| formula | symmetry | theory | remark | energy relative to the 1T phase [meV/atom] |
|---|---|---|---|---|
| SnS2 | R-3m | DFT (LDA) | - | 1.22 |
| SnSe2 | P63/mmc | HISS+SOC | doubtful: it includes the strain energy of another functional's geometry | 337.9 |